{"formula": "a-InGaZnO4 at a low density of 5.24 g/cm³", "case": "Ga atom (bonded to 4 O; 3.45 Å from the defect) at interstitial H (charge -1; as H on metal; nearest metals In at 1.7 Å, Ga at 2.7 Å, Zn at 3.0 Å, Zn at 3.3 Å and Ga at 3.5 Å)", "xc": "r2SCAN meta-GGA", "remark": "such values missed their lab check; a learned potential made the glass; usually not the lowest form at this charge", "⁷¹Ga quadrupole coupling constant (C_Q) [MHz]": 16.7, "η (EFG)": 0.86}
{"formula": "amorphous In-Ga-Zn-O (In:Ga:Zn = 1:2:1)", "case": "Ga atom (bonded to 4 O; 3.44 Å from the defect) at an O vacancy holding one H (charge -1; as H on metal; the missing O was bonded to 1 In, 2 Ga and 1 Zn; nearest metals Ga at 1.6 Å, In at 1.8 Å, Ga at 2.1 Å, Zn at 2.6 Å and Zn at 3.6 Å)", "xc": "LAK on r2SCAN geometries", "remark": "such values missed their lab check; a learned potential made the glass; metals trap two of the electrons, and in HSE06 such forms are almost never as stable as charge +1", "⁷¹Ga quadrupole coupling constant (C_Q) [MHz]": -24.3}